We ran HSE06 + SOC on CB electrons in PbAl2S4 in Cccm, no. 66 and found that its maximum power factor divided by relaxation time at 300 K is 6.2 ×10¹⁰ W/(m K² s), its maximum power factor divided by relaxation time at 600 K is 13 ×10¹⁰ W/(m K² s) and its maximum power factor divided by relaxation time at 900 K is 20 ×10¹⁰ W/(m K² s). We ran HSE06 + SOC on CB electrons in Sr8P5F in I-4, no. 82 and found that its maximum power factor divided by relaxation time at 300 K is 2.6 ×10¹⁰ W/(m K² s), its maximum power factor divided by relaxation time at 600 K is 7.2 ×10¹⁰ W/(m K² s) and its maximum power factor divided by relaxation time at 900 K is 12 ×10¹⁰ W/(m K² s).